Computed values

When a Fe dopant on a Ti site (FeTi) in anatase (titanium dioxide) (charge +1, spin 3/2, about D2d symmetry, nucleus: Ti with 6 O at 1.91 to 2.01 Å, 3.8 Å from the atom with the most spin, mean of 4 alike) is calculated with HSE06 (remark: hardly checked against measurements for such a metal; a lower, rearranged state exists), the isotropic hyperfine parameter a for ⁴⁷Ti is -0.42 MHz and the axial component of the ⁴⁷Ti hyperfine tensor, (A∥ − a_iso)/2 is -0.07 MHz.